{"compound": "SrGaSnH", "space_group": "P3m1", "system": "+4.5% uniaxial strain along [0001]", "method": "r²SCAN", "mean transverse strain ε_trans [%]": -0.510}
{"compound": "Ti", "space_group": "P6/mmm", "system": "-0.5% uniaxial strain along [1-100]", "method": "PBEsol", "mean transverse strain ε_trans [%]": 0.132}